DFT results

compound & symmetry & system & functional & volume [Å³ per atom] \\
\hline
monoclinic PtSSe & #12 & [001] axis strained uniaxially by -0.5% & PBE+D3(BJ) & 19 \\